crystal	symmetry	method	remark	result
Re	P63/mmc	PBEsol on rescaled r²SCAN geometries	not checked against measurements	ballistic conductance per cross-sectional area of the bulk crystal for [11-2-3] transport at 300 K 1.43 ×10¹⁵ S/m²
ScAl	Pm-3m	PBEsol on rescaled r²SCAN geometries	not checked against measurements	ballistic conductance per cross-sectional area of the bulk crystal for [1-10] transport at 300 K 0.381 ×10¹⁵ S/m²